DFT results

| Compound | Symmetry | Case | Method | Remark | Result |
|---|---|---|---|---|---|
| germanium | #194 | hexagonal-diamond structure, in tension along [0001], other stresses relaxed | r2SCAN | - | transverse strain (along [2-1-10], at 1% tensile strain) -0.1 %; transverse strain (along [2-1-10], at 2.5% tensile strain) -0.2 %; transverse strain (along [2-1-10], at 5% tensile strain) -0.4 %; transverse strain (along [2-1-10], at 7.5% tensile strain) -0.6 %; transverse strain (along [2-1-10], at 10% tensile strain) -0.7 %; transverse strain (along [2-1-10], at 12.5% tensile strain) -0.8 % |
| Ag | Fm-3m | in tension along [100], other stresses relaxed | r2SCAN | - | transverse strain (perpendicular to the load and to [010], at 1% tensile strain) -0.4 %; transverse strain (perpendicular to the load and to [010], at 2.5% tensile strain) -1.0 %; transverse strain (perpendicular to the load and to [010], at 5% tensile strain) -1.9 %; transverse strain (perpendicular to the load and to [010], at 7.5% tensile strain) -2.7 %; transverse strain (perpendicular to the load and to [010], at 10% tensile strain) -3.3 % |
| copper | #225 | ordered Au-for-Cu substitution (1 per 16 Cu sites), neutral Im-3m Cu15Au cell, [110] uniaxial tensile loading, all other stresses relaxed to zero | r2SCAN | - | transverse strain (along [001], at 10% tensile strain) -9.9 % |
| ruthenium oxide | #136 | rutile-type, pulled along [001] with all other stress components at zero | r2SCAN | past the first instability in r2SCAN | transverse strain (perpendicular to the load and to [100], at 25% tensile strain) -4.6 % |